DFT results

r²SCAN predicts that Y2Ni3GaSi4 (P-4m2, No. 115) has an imaginary dielectric function ε_2 (interband only) at 0.5 eV of 42, an imaginary dielectric function ε_2 (interband only) at 0.75 eV of 28, an imaginary dielectric function ε_2 (interband only) at 1 eV of 18, an imaginary dielectric function ε_2 (interband only) at 1.25 eV of 18, an imaginary dielectric function ε_2 (interband only) at 1.5 eV of 14 and an imaginary dielectric function ε_2 (interband only) at 2 eV of 17. r²SCAN predicts that Pd4SnB (Cmc21, No. 36) has an imaginary dielectric function ε_2 (interband only) at 3 eV of 9.8 and an imaginary dielectric function ε_2 (interband only) at 5 eV of 7.3. r²SCAN gives Sc4AuAsSe2 (P2/m, No. 10) an imaginary dielectric function ε_2 (interband only) at 0.5 eV of 51, an imaginary dielectric function ε_2 (interband only) at 0.75 eV of 33, an imaginary dielectric function ε_2 (interband only) at 1 eV of 15, an imaginary dielectric function ε_2 (interband only) at 1.25 eV of 11, an imaginary dielectric function ε_2 (interband only) at 1.5 eV of 9.4 and an imaginary dielectric function ε_2 (interband only) at 2 eV of 11. r²SCAN predicts that NbPdPt (Imm2, No. 44) has an imaginary dielectric function ε_2 (interband only) at 0.5 eV of 33, an imaginary dielectric function ε_2 (interband only) at 0.75 eV of 26, an imaginary dielectric function ε_2 (interband only) at 1 eV of 24, an imaginary dielectric function ε_2 (interband only) at 1.25 eV of 25, an imaginary dielectric function ε_2 (interband only) at 1.5 eV of 22 and an imaginary dielectric function ε_2 (interband only) at 2 eV of 22. r²SCAN gives LaTa4O12 (Im-3m, No. 229) an imaginary dielectric function ε_2 (interband only) at 3 eV of 0.05 and an imaginary dielectric function ε_2 (interband only) at 5 eV of 4.5. r²SCAN predicts that Ca3Au9In2 (Immm, No. 71) has an imaginary dielectric function ε_2 (interband only) at 3 eV of 5.3 and an imaginary dielectric function ε_2 (interband only) at 5 eV of 5.4. r²SCAN predicts that CaIr2P (I41/amd, No. 141) has an imaginary dielectric function ε_2 (interband only) at 0.5 eV of 25, an imaginary dielectric function ε_2 (interband only) at 0.75 eV of 24, an imaginary dielectric function ε_2 (interband only) at 1 eV of 31, an imaginary dielectric function ε_2 (interband only) at 1.25 eV of 40, an imaginary dielectric function ε_2 (interband only) at 1.5 eV of 28 and an imaginary dielectric function ε_2 (interband only) at 2 eV of 25. r²SCAN predicts that Mg2RhZn6 (P42/mnm, No. 136) has an imaginary dielectric function ε_2 (interband only) at 3 eV of 14 and an imaginary dielectric function ε_2 (interband only) at 5 eV of 4.6. r²SCAN predicts that BaMo2H8 (Cm, No. 8) has an imaginary dielectric function ε_2 (interband only) at 3 eV of 5.9 and an imaginary dielectric function ε_2 (interband only) at 5 eV of 5.2. r²SCAN gives DyCu4In (F-43m, No. 216) an imaginary dielectric function ε_2 (interband only) at 3 eV of 13 and an imaginary dielectric function ε_2 (interband only) at 5 eV of 7.7. r²SCAN predicts that Na4Pb (I4/m) has an imaginary dielectric function ε_2 (interband only) at 3 eV of 9.5 and an imaginary dielectric function ε_2 (interband only) at 5 eV of 1.4. r²SCAN gives CaMg4Zn2 (P42/mnm, No. 136) an imaginary dielectric function ε_2 (interband only) at 0.5 eV of 106, an imaginary dielectric function ε_2 (interband only) at 0.75 eV of 74, an imaginary dielectric function ε_2 (interband only) at 1 eV of 54, an imaginary dielectric function ε_2 (interband only) at 1.25 eV of 45, an imaginary dielectric function ε_2 (interband only) at 1.5 eV of 30 and an imaginary dielectric function ε_2 (interband only) at 2 eV of 14. r2SCAN+rVV10 gives ZnAuTe2 (I-42d) an imaginary dielectric function ε_2 (interband only) at 3 eV of 3.9 and an imaginary dielectric function ε_2 (interband only) at 5 eV of 8.9. r²SCAN predicts that Y2RhIr (Fm-3m) has an imaginary dielectric function ε_2 (interband only) at 3 eV of 7.5 and an imaginary dielectric function ε_2 (interband only) at 5 eV of 12. r²SCAN predicts that Sm2Al3Ge4 (Cmce) has an imaginary dielectric function ε_2 (interband only) at 3 eV of 23 and an imaginary dielectric function ε_2 (interband only) at 5 eV of 8.2. r²SCAN predicts that Sc5Rh6In (Immm, No. 71) has an imaginary dielectric function ε_2 (interband only) at 3 eV of 7.6 and an imaginary dielectric function ε_2 (interband only) at 5 eV of 14. r²SCAN predicts that MgNi (P63/mmc, No. 194) has an imaginary dielectric function ε_2 (interband only) at 3 eV of 12 and an imaginary dielectric function ε_2 (interband only) at 5 eV of 4.3. r²SCAN predicts that YRuBN (P4/nmm) has an imaginary dielectric function ε_2 (interband only) at 3 eV of 10 and an imaginary dielectric function ε_2 (interband only) at 5 eV of 6.1. r²SCAN gives Ca7Ga3N2 (Cmmm) an imaginary dielectric function ε_2 (interband only) at 0.5 eV of 8.3, an imaginary dielectric function ε_2 (interband only) at 0.75 eV of 7.3, an imaginary dielectric function ε_2 (interband only) at 1 eV of 6.6, an imaginary dielectric function ε_2 (interband only) at 1.25 eV of 5.3, an imaginary dielectric function ε_2 (interband only) at 1.5 eV of 6.5 and an imaginary dielectric function ε_2 (interband only) at 2 eV of 11. r²SCAN gives Sr3Ir2Sn4 (C2/m) an imaginary dielectric function ε_2 (interband only) at 3 eV of 11 and an imaginary dielectric function ε_2 (interband only) at 5 eV of 6.7. r²SCAN predicts that Zr4InC2P (P-6m2, No. 187) has an imaginary dielectric function ε_2 (interband only) at 0.5 eV of 14, an imaginary dielectric function ε_2 (interband only) at 0.75 eV of 25, an imaginary dielectric function ε_2 (interband only) at 1 eV of 13, an imaginary dielectric function ε_2 (interband only) at 1.25 eV of 17, an imaginary dielectric function ε_2 (interband only) at 1.5 eV of 21 and an imaginary dielectric function ε_2 (interband only) at 2 eV of 17. r²SCAN gives Sr2Au4AlSn3 (P-4m2) an imaginary dielectric function ε_2 (interband only) at 3 eV of 9.7 and an imaginary dielectric function ε_2 (interband only) at 5 eV of 5.7. r²SCAN predicts that Sr2CoCuN (P4/mmm, No. 123) has an imaginary dielectric function ε_2 (interband only) at 0.5 eV of 25, an imaginary dielectric function ε_2 (interband only) at 0.75 eV of 13, an imaginary dielectric function ε_2 (interband only) at 1 eV of 16, an imaginary dielectric function ε_2 (interband only) at 1.25 eV of 18, an imaginary dielectric function ε_2 (interband only) at 1.5 eV of 10 and an imaginary dielectric function ε_2 (interband only) at 2 eV of 12. r²SCAN gives Fe5Co (P4/mmm, No. 123) an imaginary dielectric function ε_2 (interband only) at 3 eV of 16 and an imaginary dielectric function ε_2 (interband only) at 5 eV of 5.7.